## Au3BiIn2 in Cmcm, no. 63, (010) face, 7.7 Å thin film
GAM results
electronic density of states near the Fermi level (within about 0.2 eV): 0.577 states/eV per atom

## MnNi3SeTe3 in R3m, no. 160
optB86b-vdW results
remark: doubtful: it includes the strain energy of another functional's geometry
E_f: -0.17 eV atom⁻¹

## Ge5Si in P-62m, (10-11) surface, 8.8 Å film, hydrogen-capped
rev-vdW-DF2 results
calculated band-gap energy: 1.39 eV

## ordered MoS1.4Se0.2Te0.4 in Cm, no. 8, sheet, 1-layer slab
rVV10 results
remark: doubtful
ionisation energy: 5.61 eV

## Mg2O5Te in C2/c, no. 15
hybrid DFT (HSE06) results
unit cell dimension a: 10.37 Å
lattice parameter b: 5.150 Å
c lattice constant: 7.162 Å

## B2O6PtSr in R-3, no. 148, Ge_B, substituted fraction x = 1/8
DFT (r2SCAN) results
net spin magnetization integrated over the cell: 1 μ_B
largest atomic spin magnetic moment: 0.630 μ_B

## ordered In0.8Ga0.2P0.6Sb0.4 in I-4m2, no. 119, V_P× (next to 2 Ga and 2 In), 30 atoms per supercell
DFT (r2SCAN) results
average displacement of first-nearest-neighbor atoms away from the defect site: -0.118 Å
maximum host-atom displacement Δr_max: 0.548 Å

## Na4SiCN4 in C2/m
DFT (PBEsol) results
remark: doubtful
hole effective mass (harmonic mean over directions): 2.279 m₀

## Ru3Sb2Ti2 in R3m, no. 160, Ti_Ru× (site 2 of 3), 28 atoms per supercell
PBE0 results
remark: doubtful: the moment doesn't fit the electron count, so bands are partly filled on this k-mesh
calculated largest eigenvalue gap in the neighborhood of the Fermi level: 0.240 eV
calculated HOMO-LUMO energy gap ΔEHL: 0.000 eV
net spin magnetization integrated over the cell: 3.5 μ_B
largest atomic spin magnetic moment: 1.232 μ_B

## lanthanum cobaltite in R-3c, no. 167
DD-r²SCANH results
calculated largest eigenvalue gap in the neighborhood of the Fermi level: 1.858 eV
calculated HOMO-LUMO energy gap ΔEHL: 1.858 eV
measured: band gap 0.5 eV (perovskite, low-spin state, t2g to eg gap)

## BrCoTe in C2/m, no. 12
rVV10 results
remark: without LO-TO splitting
maximum zone-center phonon frequency (no LO-TO splitting): 251 cm^-1

## GaRu4Ti5 in P4/mmm, no. 123, (110) face, 8.7 Å thin film
hybrid DFT (HSE06) results
remark: doubtful: it includes the strain energy of another functional's geometry
γ_surf: 2.50 J/m²